Computed values

## RhV (Cmmm, no. 65), -1% isotropic strain within the (001) plane
r²SCAN results
lattice parameter a: 5.681 angstrom
unit-cell parameter b: 6.634 angstrom
lattice parameter c: 2.817 angstrom
density: 9.626 g cm⁻³
mean NN distance: 2.471 angstrom
shortest Rh nearest-neighbour distance: 2.621 angstrom

## Ag2BiIn4SbTe4 (C222, no. 21)
r²SCAN results
lattice parameter a: 6.535 angstrom
unit-cell parameter b: 19.70 angstrom
lattice parameter c: 6.536 angstrom
density: 5.985 g cm⁻³
mean NN distance: 2.816 angstrom